Computed values

We ran r²SCAN on a neutral Br vacancy in Zn2HgAuAs2Br2 (Pmma, orthorhombic) and found that its vacancy-induced change in total magnetic moment is 0.00 μ_B.

When a neutral N vacancy in Mg3SbN (Pm-3m, cubic) is calculated with r2SCAN+rVV10, the vacancy-induced change in total magnetic moment is 0.00 μ_B.

When a neutral Se vacancy in MgAg2SiSe4 (I-42m, tetragonal) is calculated with r²SCAN, the vacancy-induced change in total magnetic moment is 0.00 μ_B.

When a neutral Se vacancy in wurtzite-stannite CdCu2SiSe4 is calculated with HSE06, the vacancy-induced change in total magnetic moment is 0.00 μ_B.